α-quartz SiO2(10-10) with a vicinal silanol density of 7.6 nm⁻², band of the O-H stretch of hydrogen-bonded OH bonded to Si (the higher in wavenumber of 2 such; one mode per cell) at the reacting site after the step O-H* + HfCl4 → O-HfCl3* + HCl, in-plane cell area of 1.3 nm² / r²SCAN+rVV10 (remark: such values missed their lab check in r2SCAN+rVV10; the product may have lower forms) / harmonic wavenumber 3553 cm-1 / harmonic wavenumber with D in place of H 2590 cm-1